DFT results

TlHg₂LiTe₂Se₂ [C2, monoclinic] by HSE06 -> mean atomic volume 31.4 Å3/atom